{"compound": "(100)-oriented PdZn3 surface", "space_group": "I4/mmm", "system": "film thickness 5.5 Å", "method": "r²SCAN+SOC", "remark": "doubtful: it includes the strain energy of another functional's geometry", "surface energy per unit area [J/m^2]": 1.42}
{"compound": "Ca2Pd4InSb3", "space_group": "P-4m2", "system": "neutral Ca-on-Pd antisite (site 2 of 3), 30-atom cell", "method": "DFT-PBEsol", "electronic density of states near the Fermi level (within about 0.4 eV) [states/eV per atom]": 0.439}
{"compound": "Co9AgCu2", "space_group": "C2/m", "system": "point defect Pt(Cu), substituted fraction x = 1/8", "method": "r²SCAN+rVV10", "electronic density of states near the Fermi level (within about 0.4 eV) [states/eV per atom]": 0.819, "near-EF spin polarization [%]": -67.73, "total spin magnetic moment of the cell [μB]": 69.26, "maximum site-projected spin moment [μB]": 2.020}
{"compound": "SrYCuSe3", "space_group": "Cmcm", "system": "point defect Pd(Cu), dopant: Pd, 16.7%", "method": "DFT-HSE06", "computed max. energy gap near EF [eV]": 1.732, "computed E_gap (HOMO-LUMO) [eV]": 0.000}